First-principles data

r²SCAN+rVV10 predicts that Mg₄SnTe₂Se₃ (#8) (remark: doubtful: it includes the strain energy of another functional's geometry) has an energy relative to the composition-weighted average of Mg₄SnTe₅ and Mg₄SnSe₅ in their Imm2 forms of -6.138 meV/atom.